DFT results

| Compound | Symmetry | Case | Functional | Remark | Result |
|---|---|---|---|---|---|
| α-quartz silicon(IV) oxide | - | Mg_Si-N_O, charge -1, C1 symmetry | RPBE at r²SCAN's lattice | - | bond length N-Si (at the defect) 1.756 Å |
| diamond cubic Si | Fd-3m | C on Si's site next to interstitial N, charge +1, Cs symmetry | DFT-r2SCAN | - | bond length N-Si (the shortest at the defect, 64-site cell, one k-point) 1.695 Å; bond length C-Si (the shortest at the defect, 64-site cell, one k-point) 1.867 Å; net spin moment 0 μB |
| β-Si₃N₄(0001) termination carrying 6.0 NH₂ + 6.0 NH per nm² | - | surface N atom (bonded to 2 Si, and to Hf of the adsorbate; 1.5 Å below the adsorbate-free surface's top heavy atom) beside the adsorbed product of the step N-HfCl2(NH2)* + NH3 → N-HfCl(NH2)2* + HCl (earlier: HfCl4 binds at N-H and loses Cl as HCl, then NH3 replaces the grafted group's Cl with NH2, releasing HCl), coverage 0.67 per nm² | r²SCAN+rVV10 | the product may have lower forms | bond length N-Si 1.69 Å; bond length N-Hf (to the adsorbate) 2.15 Å |